TaN(001)/a-HfO2/TaN(001) stack, Ta atom (bonded to 6 N at 2.12 to 2.41 Å; 2.0 Å into the electrode from the electrode's outer plane) in a stack | LAK ΔSCF on r2SCAN geometries (remark: atoms' shifts narrowly missed their lab check; one small model of the interface) | Ta 4f core-level shift relative to the free TaF5 molecule (solid BE from EF, molecular BE from E_vac): -12.01 eV | EB(Ta 4f) − mean EB(Ta 4f, electrode interior): -0.35 eV
TaN(001)/a-Al2O3/TaN(001) MIM structure with 4.8 added oxygen atoms per nm², Ta atom (bonded to 6 N at 2.18 to 2.34 Å and 2 Ta at 2.77 to 2.82 Å; 2.3 Å into the electrode from the electrode's outer plane) in a stack | PBEsol ΔSCF on r2SCAN geometries (remark: atoms' shifts narrowly missed their lab check; one small model of the interface; the stack has a lower, rebuilt form) | Ta 4f core-level shift relative to the free TaF5 molecule (solid BE from EF, molecular BE from E_vac): -11.60 eV | EB(Ta 4f) − mean EB(Ta 4f, electrode interior): -0.32 eV | initial-state shift ΔEB of the Ta 4f level relative to its mean in the interior of the electrode: -0.35 eV | core-hole screening contribution to the Ta 4f binding energy shift from the average line position inside the electrode: 0.03 eV
TiN(001)/a-Ta2O5/TiN(001) MIM structure with 5.2 added oxygen atoms per nm², Ta atom (bonded to 6 O at 1.90 to 2.15 Å and 1 N at 2.81 Å; 2.7 Å into the amorphous Ta2O5 from the electrode's outer plane) in a stack | PBEsol ΔSCF on r2SCAN geometries (remark: atoms' shifts narrowly missed their lab check; one small model of the interface; the oxide's binding energies are probably too high) | Ta 4f core-level shift relative to the free TaF5 molecule (solid BE from EF, molecular BE from E_vac): -10.03 eV
TaN(001)/a-SiO2/TaN(001) MIM structure with 4.0 added oxygen atoms per nm², mean line of the regular Ta atoms inside the electrode in a stack | LAK ΔSCF on r2SCAN geometries (remark: one small model of the interface) | Ta 4f core-level shift relative to the free TaF5 molecule (solid BE from EF, molecular BE from E_vac): -11.73 eV